Computed values

KCsMg2P2 (space group P4mm, No. 99) | N12-SX | calculated minimum direct energy gap: 2.205 eV
Ga4PAs2Sb (space group P-4m2, No. 115) | r2SCAN-L | CBM effective mass: 0.05 mₑ
RuSn2 (space group I4/mcm, No. 140), +2% biaxial strain in the (110) plane, other dimensions held | HSE06 | lowest zone-centre optic mode frequency (negative when imaginary): 81.63 cm^-1
KInO2 (space group P6_3/mmc, No. 194) | PBE0 | calculated minimum direct energy gap: 4.535 eV | polycrystalline shear modulus in the Voigt-Reuss-Hill approximation: 51.88 GPa | Hill-averaged Young's modulus: 132.6 GPa | elastic stiffness coefficient c11: 199.7 GPa | elastic stiffness coefficient c12: 78.56 GPa | elastic stiffness coefficient c13: 43.59 GPa